Calculated properties

NaPuP2O8 (C2/m, No. 12) by r2SCAN+U => magnetic moment 0.25 μB per atom
Co2La2SiC (Immm, No. 71) by r²SCAN => magnetic moment 0.00 μB per atom
GdCuSe2O6Cl (P-1, No. 2) by r²SCAN => magnetic moment 0.00 μB per atom
CrZn2Al8 (C2/m) by r²SCAN => magnetic moment 0.24 μB per atom
Ti2NpLi3Se6 (C2/m, No. 12) by r²SCAN => magnetic moment 0.50 μB per atom
(VO)2F4·3H2O (C2/c, No. 15) by r2SCAN+U+rVV10 => magnetic moment 0.00 μB per atom
InZnSc6 (P4/mmm, No. 123) by r²SCAN => magnetic moment 0.37 μB per atom
Li3Cr2ZrS6 (C2/m) by r²SCAN => magnetic moment 0.00 μB per atom
Ti8LiO16 (P1, No. 1) by r2SCAN+U => magnetic moment 0.04 μB per atom
Y3CeCs4S8 (R-3m, No. 166) by r2SCAN+rVV10 => magnetic moment 0.06 μB per atom
MnTi3P6O24 (R3, No. 146) by r2SCAN+U => magnetic moment 0.15 μB per atom
Gd6C2O3N (C2/m) by r²SCAN => magnetic moment 0.00 μB per atom
LaYMn2Si2 (P4mm) by r²SCAN => magnetic moment 0.00 μB per atom
PuBaN2 (P6_3/mmc, No. 194) by r²SCAN => magnetic moment 1.00 μB per atom
CrSr2O3Br (P4/nmm, No. 129) by r2SCAN+U+rVV10 => magnetic moment 0.00 μB per atom
Ra2AmOsO6 (Fm-3m) by r²SCAN => magnetic moment 0.30 μB per atom
AmTiSi3O9 (P-6c2) by r2SCAN+U => magnetic moment 0.50 μB per atom
GaY8Ge3Te4 (R-3m, No. 166) by r2SCAN+rVV10 => magnetic moment 0.02 μB per atom
C15H13MnN2O4 (P-1, No. 2) by r2SCAN+rVV10 => magnetic moment 0.00 μB per atom
Fe2Mo4N (Fd-3m, No. 227) by r²SCAN => magnetic moment 0.61 μB per atom
CuCeH4 (Ama2, No. 40) by r²SCAN => magnetic moment 0.00 μB per atom
CuNi4Ca (P-6m2, No. 187) by r²SCAN => magnetic moment 0.30 μB per atom
Os3MgK2O12 (R-3m, No. 166) by r²SCAN => magnetic moment 0.00 μB per atom
Mn2GaC MAX phase (P63/mmc) by r²SCAN => magnetic moment 0.00 μB per atom